Task: estimate the r2SCAN meta-GGA result for the neutral point defect V_{Pt} (9-fold site) in orthorhombic Pt₃Sn₂ (No. 63) (30-atom supercell, Pt-rich conditions).
Answer: defect formation energy 0.94 eV

Task: estimate the PBEsol+DMFT result for the point defect Y_{Ti} in corundum-type dititanium trioxide (No. 167) (1 in every 16 substituted).
Answer: largest lasting moment of a d shell in the paramagnet 0.310 μB and largest instantaneous moment of a d shell 1.354 μB

Q: What does N12 give for the point defect Hf_{V} in tetragonal TaVPt₆ (No. 123) (1 in every 4 substituted) (remark: doubtful: it includes the strain energy of another functional's geometry)?
A: The substitution energy is -2.50 eV.

Q: What does HSE06 hybrid DFT give for a tetragonal HfCoSi(100) slab (No. 129) (thickness t = 5.5 Å)?
A: The work function is 4.05 eV.

Task: estimate the DFT-LDA result for the point defect Pt_{Co} (next to 6 Al and 6 Co) in trigonal Co₂Cu₅Al₅ (No. 156) (16.7% Pt doping).
Answer: density of states within about 0.4 eV of the Fermi level 0.550 states/eV per atom, spin polarisation near the Fermi level -15.37 %, net spin moment of the cell 2.954 μB and largest spin moment on one atom 0.625 μB

Q: What does GGA-PBEsol give for tetragonal NbMo₄ (No. 87)?
A: The density of states within about 0.4 eV of the Fermi level is 0.547 states/eV per atom.

Q: What does GGA-PBEsol give for the neutral point defect V_{Mg} in tetragonal Mg₂Pd₉In (No. 123) (24-atom supercell, referenced to the pure elements)?
A: The defect formation energy is 3.46 eV.

Q: What does HLE17 give for the point defect Sb_{Cd} (site 2 of 2) in hexagonal Cd₂HgS₃ (No. 186) (1 in every 12 substituted)?
A: The calculated gap between filled and empty levels is 0.000 eV.

Q: What does DFT-LDA give for a sheet of monoclinic HfZrS₃Se (No. 12) (2 layers thick)?
A: The electron affinity is 5.63 eV.

Q: What does r2SCAN meta-GGA give for Pd substituting for Pt (next to 12 Pt) in MgPt7 (Fm-3m) (1 in 28)?
A: The density of states within about 0.4 eV of the Fermi level is 0.990 states/eV per atom.

Task: estimate the GGA-PBEsol result for the (100) surface of MnCu4S5 (I-4) (12.1 Å film).
Answer: surface energy 0.53 J/m²

Q: What does r2SCAN meta-GGA give for a rhombohedral Pd₆AuIn₈(0001) slab (No. 148) (thickness t = 11.0 Å) (remark: doubtful)?
A: The density of states within about 0.2 eV of the Fermi level is 0.351 states/eV per atom.

Q: What does r2SCAN+rVV10 give for neutral vanadium on the tantalum site in orthorhombic TaVMn (No. 74) (calculated in a cell of 36 atoms) (remark: doubtful)?
A: The spin polarisation near the Fermi level is 21.69 %, the net spin moment of the cell is 9.462 μB and the largest spin moment on one atom is 1.775 μB.

Task: estimate the HSE06 hybrid DFT result for orthorhombic V₂Pt₃Pd (No. 65).
Answer: density of states within about 0.2 eV of the Fermi level 0.608 states/eV per atom

Q: What does GGA-PBEsol give for trigonal Ta₂WMoC₄ (No. 156)?
A: The lowest optical phonon at the zone centre (negative if imaginary) is 94.95 cm⁻¹.

Q: What does BEEF-vdW give for a tetragonal FeTi₂Si₂(100) slab (No. 127) (thickness t = 12.0 Å) (remark: doubtful: it includes the strain energy of another functional's geometry)?
A: The surface energy is 2.41 J/m².

Task: estimate the HSE06 hybrid DFT result for a tetragonal Sr₄CaO₅(110) slab (No. 87) (thickness t = 11.3 Å).
Answer: surface energy 0.92 J/m²

Task: estimate the r2SCAN meta-GGA result for a monoclinic CoPt₂Ge₄(010) slab (No. 12) (thickness t = 8.3 Å).
Answer: density of states within about 0.2 eV of the Fermi level 0.477 states/eV per atom

Task: estimate the r2SCAN+D3(BJ) result for the neutral point defect Al_{P} (next to 3 Al and 1 Ga) in rhombohedral Ga₂Al₂NP₃ (No. 160) (calculated in a cell of 32 atoms) (remark: doubtful: the moment doesn't fit the electron count, so bands are partly filled on this k-mesh).
Answer: net spin moment of the cell 0.654 μB and largest spin moment on one atom 0.100 μB

Q: What does GGA-PBEsol give for a (010) film of ScHf5C6 (about 10 Å thick ({110} on the underlying cubic axes), with Ta for the outermost Hf)?
A: The mean distance to the nearest neighbour is 2.197 Å, the height between the outermost atoms is 8.092 Å and the distance from a replaced site to the nearest atom of the rest of the film is 2.083 Å.

Task: estimate the PET-OMAD-S (machine-learned potential) result for cubic Nb₃S (No. 223).
Answer: volume 15.7 Å³ per atom

Task: estimate the HSE06 hybrid DFT result for a tetragonal HfZrMo(100) slab (No. 107) (thickness t = 8.4 Å).
Answer: calculated band gap 0.00 eV

Task: estimate the GGA-PBEsol result for a neutral Ga vacancy in Zn3GaO4 (I-42m) (32-atom cell).
Answer: density of states within about 0.4 eV of the Fermi level 0.049 states/eV per atom

Task: estimate the PET-OMat-S (machine-learned potential) result for Nb3MoCN2 (Immm).
Answer: volume 12.1 Å³ per atom